Simulation summary

gaseous Te(iBu)Cl
functional: PBE0-D3(BJ)
Te-C bond distance, center to ligand: 2.139 angstrom
Te-Cl bond distance, center to ligand: 2.341 angstrom
intrinsic atomic orbital (IAO) charge of the central Te atom: 0.43 e
QTAIM charge on the central Te: 0.63 e

gaseous TeMe(OMe)
functional: PBE0-D3(BJ)
Te-C bond distance, center to ligand: 2.128 angstrom
Te-O bond distance, center to ligand: 1.962 angstrom
intrinsic atomic orbital (IAO) charge of the central Te atom: 0.58 e
QTAIM charge on the central Te: 0.78 e

gaseous Te(vinyl)2
functional: PBE0-D3(BJ)
Te-C bond distance, center to ligand: 2.088 angstrom
intrinsic atomic orbital (IAO) charge of the central Te atom: 0.40 e
QTAIM charge on the central Te: 0.57 e

gaseous TeMe(NCO)⁺, doublet, cation of: (isocyanato)(methyl)tellurium
functional: ωB97X-D3(BJ)
center-to-ligand Te-C separation: 2.090 angstrom
Te-N internuclear distance: 1.932 angstrom
bond angle ∠(C–Te–N): 94 deg